Q: What does r2SCAN on HSE06 geometries give for the carbon–lanthanum complex (CO–LaAl) in sapphire (alumina) (-1 charge state, S = 1/2, symmetry close to C1)?
A: The spin population summed over all Al atoms is 0.02 electrons, the spin population summed over all C atoms is 0.74 electrons, the spin population summed over all La atoms is 0.10 electrons and the spin population summed over all O atoms is 0.14 electrons.

Task: estimate the HSE06-D3(BJ)//r2SCAN+rVV10 result for the etch step (*O)SiF3 + HF(g) + NH3(g) → *OH + NH3(g) + SiF4(g) (HF breaking the last Si-O back bond, with NH3 as the proton's relay; once the site has reacted with 2 HF) on α-cristobalite SiO2 (101) slab, NH2 coverage 4.9 nm⁻² (in-plane cell area of 1.63 nm²) (remark: not checked against measurements; the surface is metastable, as it has a lower form).
Answer: ΔE_ads of the co-adsorbed reactant pair (negative if favorable) -1.25 eV, net energy change from isolated reactants to isolated products 0.33 eV, reaction energy E_rxn (separated reactants to separated products, best of the sites sampled) 0.01 eV and energy change on forming the adsorbed products from the separated reactants -0.86 eV

Task: estimate the optB88-vdW//rev-vdW-DF2 result for the reaction HCl* → Cl* + H* on Al/Rh-terminated RhAl(110) precovered with 8.9 O per nm² (1.01 nm² cell) (remark: the same calculation in rev-vdW-DF2 missed its lab check on clean surfaces' barriers; the surface itself rearranges; the saddle has no imaginary mode on a rigid slab; may include a further rebuilding of the surface).
Answer: reverse barrier referenced to the products adsorbed separately 1.25 eV

Q: What does PBEsol ΔSCF on r2SCAN geometries give for a Ti atom (bonded to 5 N at 2.02 to 2.14 Å and 1 H at 2.08 Å; bonded to the added H; in the electrode's outer plane) at H on O's site (2.0 Å into the amorphous SiO2 from the electrode's outer plane) in a stack of amorphous SiO2 film with TiN(001) top and bottom electrodes and 1.7 × 10¹⁴ cm⁻² of extra oxygen (remark: atoms' shifts narrowly missed their lab check; one small model of the interface)?
A: The Ti 2p chemical shift relative to the same atom in the absence of the defect is 0.06 eV, the initial-state contribution to the Ti 2p core-level shift relative to the same atom without the defect is 0.04 eV and the ΔEB^final(Ti 2p), screening term only, vs. the same atom without the defect is 0.02 eV.

Q: What does rev-vdW-DF2 give for the band of the Si-H stretch of SiH bonded to three Si (2 modes per cell) beside the reacting site before the step SiH2Cl2(g) → SiH2Cl* + Cl* (at two bonded surface atoms (bare Ge and bare Ge)) on otherwise H-saturated Si(110) surface (simulation cell of 1.3 nm²)?
A: The ω_harm (intensity-weighted mean) is 2064 cm^-1.

Task: estimate the r²SCAN result for interstitial B paired with Al substituting for Ru in ruthenium (Ru) (space group No. 194) (96-site cell, d_pair = 3.31 Å, 3 host neighbors in common, CN(B–Ru) = 6).
Answer: relaxation volume difference ΔΩ_rel (pair minus sum of isolated defects) -0.2 Å^3, maximum host-atom displacement 0.13 Å, Bader charge on Al 2.00 e, shortest aluminum-ruthenium distance 2.65 Å, off-center displacement of Al 0.02 Å and Bader charge on B -0.04 e

Q: What does transition-state theory on rev-vdW-DF2//r2SCAN+rVV10 give for the reaction OMe* → O* + CH3* (ligand's decomposition on a metal; following MeOH → OMe* + H) on bare Co(0001) (0.84 nm² cell) (remark: not checked against measurements)?
A: The log10(k/s⁻¹) at 100 °C is -4.1, the log10(k/s⁻¹) at 200 °C is -0.4, the log10(k/s⁻¹) at 300 °C is 2.0 and the log10(k/s⁻¹) at 400 °C is 3.7.

Q: What does HSE06 give for N_O + F near the interface of amorphous Al2O3 on amorphous InGaZnO4 (d_int = 2.5 Å (in a-InGaZnO4, from interface #1)) (remark: one site in one model; includes a wider rearrangement of the stack; its depth differs with its charge; not checked against measurements)?
A: The binding energy of F relative to a free F atom (positive if bound), charge state +3 before and after binding is 4.51 eV.

Task: estimate the HSE06 on r2SCAN geometries result for an H atom (of a hydroxyl; nearest O at 0.979 and 1.98 Å; its O has In at 2.16 Å (which has 5 O), In at 2.36 Å (7 O), In at 2.47 Å (6 O)) at interstitial H (charge +1; as a hydroxyl; nearest metals In at 2.7 Å, In at 2.7 Å, In at 2.8 Å, In at 2.9 Å and In at 3.0 Å) in amorphous oxide of In and Ga in the atomic ratio 3:1 (remark: such values missed their lab check, which had only other elements; a learned potential made the glass; includes a lasting rearrangement of the glass).
Answer: ²H NMR quadrupolar coupling parameter C_Q 0.254 MHz and EFG asymmetry parameter η 0.05

Q: What does transition-state theory on r2SCAN+rVV10 give for the isolated Sn adatom on Cu(111) at an A step (square microfacet) (remark: this method missed its lab check on barriers; only a scale, as the barrier is under 3 kT)?
A: The terrace hopping rate per path at 25 °C is 2.4e+11 s⁻¹, the terrace hopping rate per path at 100 °C is 3.3e+11 s⁻¹, the terrace hopping rate per path at 250 °C is 4.8e+11 s⁻¹ and the terrace hopping rate per path at 400 °C is 5.9e+11 s⁻¹.

Q: What does ωB97M-V//ωB97X-D3(BJ) give for the gas-phase ligand exchange Ni(dmap)2 + SiH(CH3)3 → NiH(dmap) + Si(CH3)3(OCH(CH2N(CH3)2)(CH3)) (dmap: 1-dimethylamino-2-propoxide) (remark: not checked against measurements)?
A: The ΔH_rxn at 298 K is 62.8 kJ mol⁻¹, the reaction free energy ΔG at 100 °C and 1 bar is 38.8 kJ mol⁻¹, the reaction free energy ΔG at 200 °C and 1 bar is 32.6 kJ mol⁻¹, the reaction free energy ΔG at 300 °C and 1 bar is 26.4 kJ mol⁻¹ and the reaction free energy ΔG at 400 °C and 1 bar is 20.2 kJ mol⁻¹.

Task: estimate the r2SCAN+rVV10 result for polar orthorhombic (Pca21) Hf0.5Zr0.5O2 with Y on 12.5% of the cation sites and compensating vacancies on 3.12% of the O sites ((001) film at 0% biaxial strain, one quasi-random Hf14Zr14Y4O62 cell, lowest unconstrained path found for polarization reversal in 32 formula units).
Answer: volume per cation at the transition state 34.63 Å^3 and calculated Eg (at the transition state) 3.97 eV

Task: estimate the HSE06 result for GeO2/Ge(001) interface with a nearby oxygen vacancy (2.1 Å into the amorphous GeO2 from interface 1, total charge 0, reaction: Ge-Ge + H2O → Ge-OH + H-Ge) (remark: one path at one site in one model; not checked against measurements).
Answer: initial-state energy on the reaction path, measured from the bare neutral site and isolated H2O 0.20 eV and final-state energy, EFS, with the bare neutral site and H2O in the gas phase as the energy zero 1.05 eV

Task: estimate the r2SCAN+rVV10//rev-vdW-DF2 result for the reaction Rh(MeCp)(chd)* → Rh(cyclo[C(CH2)CHCHCHCH])(chd)* + H* on Rh(211) precovered with 7.9 O per nm² (1.78 nm² cell, chd: 1,3-cyclohexadiene) (remark: the same calculation in rev-vdW-DF2 missed its lab check on clean surfaces' barriers; the layer rearranges into a higher form than its reference, and a lower one may exist; the slab's lower magnetic state isn't used; it binds differently on the clean surface).
Answer: change in transition-state energy from the clean surface, with both energies relative to the gas 2.09 eV

Task: estimate the RPBE at r2SCAN's lattice result for Na on Ga's site in wurtzite GaN (space group P63mc) (charge 0, Cs but nearly C3v symmetry, local vibrational mode: the 3rd highest of 4, in a phonon gap) (remark: its lab check passed, but had no case like this).
Answer: harmonic frequency ω 489 cm^-1

Task: estimate the r²SCAN result for Mn substituting for Sc at the coincidence interface of Al3Sc(111) with Ta-terminated WC-type TaN(0001) (one solute atom per 0.87 nm², matched at 1:4 surface cells, rotated by 0°, TaN strained by -1.6% and -1.6%) (remark: not checked against measurements; an idealized interface, with no sites tried inside the TaN; the host has moments that may be an artifact; the conductor would break within itself first).
Answer: FS segregation energy on the TaN side of the fracture with respect to substitutional solute in bulk Al3Sc (negative favors segregation) 0.79 eV